[r²SCAN+D3(BJ)] TaPt (110) [P4/nmm], film thickness 14.2 Å: work function = 4.8 eV
[DFT-PBEsol] Hf5RhSb2 (101) [I4/mcm], film thickness 9.8 Å: work function = 3.8 eV
[DFT-HSE06] In2GaTe2Se (100) [Imm2], film thickness 8.4 Å: work function = 4.6 eV
[DFT-r2SCAN] Ni3Sn-type Ni3In (10-10), film thickness 9.1 Å (remark: doubtful): work function = 4.4 eV